Computed values

GeTiO<sub>4</sub> (Cc, no. 9), ε<sub>biax</sub> = +2% in the (100) plane, all other strains zero | GW (G₀W₀@r2SCAN) | calculated band gap: 7.12 eV